DFT results

Co2 Cs2 O5 (Cmc2_1) by r2SCAN+U -> theoretical density 4.43 g cm⁻³
Fe1 Ge6 La2 (Amm2) by r²SCAN -> theoretical density 6.52 g cm⁻³, cohesive energy (E_coh) 4.40 eV per atom, total density of states (TDOS) at EF 0.456 per eV per atom
Ba2 Pt3 Si5 (Ibam) by PBE -> theoretical density 8.42 g cm⁻³, signed distance to the hull of all other phases (positive above) 23 meV/atom, cohesive energy (E_coh) 5.04 eV per atom, total density of states (TDOS) at EF 0.33 per eV per atom
Ag1 Ti1 Zn1 Zr1 (F-43m) by r²SCAN -> theoretical density 7.14 g cm⁻³, signed distance to the hull of all other phases (positive above) 113 meV/atom, cohesive energy (E_coh) 3.76 eV per atom, total density of states (TDOS) at EF 0.66 per eV per atom
NiTcO3 (R32) by r2SCAN+U -> theoretical density 6.49 g cm⁻³, signed distance to the hull of all other phases (positive above) 30 meV/atom
NiAs-type VP (P63/mmc) by r²SCAN -> theoretical density 4.86 g cm⁻³, signed distance to the hull of all other phases (positive above) -69 meV/atom, cohesive energy (E_coh) 4.95 eV per atom, total density of states (TDOS) at EF 0.38 per eV per atom [experimental value: density 5 g/cm³ (X-ray)]
rhombohedral chromic sulfide (R-3) by PBE -> theoretical density 3.95 g cm⁻³, signed distance to the hull of all other phases (positive above) -22 meV/atom, cohesive energy (E_coh) 4.22 eV per atom [experimental value: density 3.77 g/cm³ (rhombohedral); Cr2S3 (phase not stated): cohesive energy 4.05 eV per atom (heats of formation)]
Bi2S3 (bismuth sulphide) (R-3c) by r2SCAN+rVV10 -> theoretical density 6.24 g cm⁻³, signed distance to the hull of all other phases (positive above) 62 meV/atom, cohesive energy (E_coh) 3.26 eV per atom [experimental value: Bi2S3 (Pnma): cohesive energy 2.8889 eV per atom (298 K, standard enthalpy of atomisation); Bi2S3 (bismuthinite, Pnma): density 6.8 g/cm³ (specific gravity of mineral)]
Bi1 La2 Ni1 (Pnma) by r2SCAN+rVV10 -> theoretical density 7.88 g cm⁻³, cohesive energy (E_coh) 4.76 eV per atom, total density of states (TDOS) at EF 0.53 per eV per atom
F6 Hg1 Pt1 (R-3), no spin by r²SCAN -> theoretical density 7.49 g cm⁻³, cohesive energy (E_coh) 3.02 eV per atom [experimental value: F6 Hg1 Pt1 (LiSbF6 type, R-3): density 7.55 g/cm³ (powder)]
Co1 Cs2 Ni1 O4 (Cmc2_1) by r2SCAN+U -> theoretical density 4.86 g cm⁻³, signed distance to the hull of all other phases (positive above) 49 meV/atom
RbBiSe2 (R-3m) by PBE -> theoretical density 5.68 g cm⁻³, signed distance to the hull of all other phases (positive above) -32 meV/atom, cohesive energy (E_coh) 2.92 eV per atom
Cs2BaTe2 (Ibam) by r2SCAN+rVV10 -> theoretical density 3.91 g cm⁻³, cohesive energy (E_coh) 3.21 eV per atom
Cu4 Ge2 Hf3 (P-62m) by r²SCAN -> theoretical density 11.21 g cm⁻³, signed distance to the hull of all other phases (positive above) -28 meV/atom, cohesive energy (E_coh) 5.18 eV per atom, total density of states (TDOS) at EF 0.32 per eV per atom
Ga1 Rb1 S2 (C2/c) by r2SCAN+rVV10 -> theoretical density 3.28 g cm⁻³, signed distance to the hull of all other phases (positive above) 54 meV/atom, cohesive energy (E_coh) 3.71 eV per atom
CaAlSiH (P3m1) by PBE -> theoretical density 2.28 g cm⁻³, signed distance to the hull of all other phases (positive above) 5 meV/atom, cohesive energy (E_coh) 3.44 eV per atom
BaNiF4 (barium nickel tetrafluoride) (Cmc2_1) by r²SCAN -> theoretical density 5.21 g cm⁻³, signed distance to the hull of all other phases (positive above) 1 meV/atom, cohesive energy (E_coh) 4.94 eV per atom
CsBrCl2 (cesium bromodichloride) (Pnma) by r2SCAN+rVV10 -> theoretical density 3.48 g cm⁻³, signed distance to the hull of all other phases (positive above) 10 meV/atom, cohesive energy (E_coh) 2.55 eV per atom
Ba2 Fe3 Lu1 O8 (P4/mmm) by r2SCAN+U -> theoretical density 6.86 g cm⁻³
Ca1 In1 Pt1 (Pnma) by r²SCAN -> theoretical density 8.66 g cm⁻³, signed distance to the hull of all other phases (positive above) -29 meV/atom, cohesive energy (E_coh) 4.33 eV per atom, total density of states (TDOS) at EF 0.42 per eV per atom
LiPrSn (P63mc) by r²SCAN -> theoretical density 5.69 g cm⁻³, signed distance to the hull of all other phases (positive above) -70 meV/atom, total density of states (TDOS) at EF 0.16 per eV per atom
Hg2PO3F (Ibam) by r2SCAN+rVV10 -> theoretical density 6.85 g cm⁻³, signed distance to the hull of all other phases (positive above) -14 meV/atom, cohesive energy (E_coh) 3.75 eV per atom
As6 Ca5 Ga2 (Pbam) by r2SCAN+rVV10 -> theoretical density 4.28 g cm⁻³, signed distance to the hull of all other phases (positive above) -20 meV/atom, cohesive energy (E_coh) 3.87 eV per atom [experimental value: density 4.218 g/cm³ (orthorhombic, X-ray density)]
La1 Sb1 Sc1 (I4/mmm) by r²SCAN -> theoretical density 5.83 g cm⁻³, signed distance to the hull of all other phases (positive above) -16 meV/atom, cohesive energy (E_coh) 4.54 eV per atom, total density of states (TDOS) at EF 0.66 per eV per atom
MoCoSi (Cmcm) by PBE -> theoretical density 8.27 g cm⁻³, signed distance to the hull of all other phases (positive above) -52 meV/atom, cohesive energy (E_coh) 5.78 eV per atom, total density of states (TDOS) at EF 0.68 per eV per atom
Ba1 Fe2 Se2 Te1 (Pm) by r²SCAN -> theoretical density 5.45 g cm⁻³, cohesive energy (E_coh) 4.12 eV per atom
Ba1 Li4 Te3 (Cmcm) by r²SCAN -> theoretical density 4.14 g cm⁻³, signed distance to the hull of all other phases (positive above) 26 meV/atom, cohesive energy (E_coh) 3.29 eV per atom
Gd1 Mg3 Rh3 (R3c) by PBE -> theoretical density 6.96 g cm⁻³, signed distance to the hull of all other phases (positive above) 199 meV/atom, cohesive energy (E_coh) 3.96 eV per atom, total density of states (TDOS) at EF 0.48 per eV per atom
Cu1 Sc1 Sn1 (P6_3mc) by PBE -> theoretical density 6.48 g cm⁻³, signed distance to the hull of all other phases (positive above) -105 meV/atom, cohesive energy (E_coh) 4.15 eV per atom, total density of states (TDOS) at EF 0.18 per eV per atom
Co1 Ga1 S3 (Cmc2_1) by r2SCAN+rVV10 -> theoretical density 4.29 g cm⁻³, signed distance to the hull of all other phases (positive above) 84 meV/atom, cohesive energy (E_coh) 4.05 eV per atom
Ba1 H3 Na1 (I4/mcm) by r²SCAN -> theoretical density 3.45 g cm⁻³, signed distance to the hull of all other phases (positive above) 25 meV/atom, cohesive energy (E_coh) 2.50 eV per atom
cubic Rb2KFeF6 by PBE -> theoretical density 3.42 g cm⁻³, signed distance to the hull of all other phases (positive above) -8 meV/atom, cohesive energy (E_coh) 4.04 eV per atom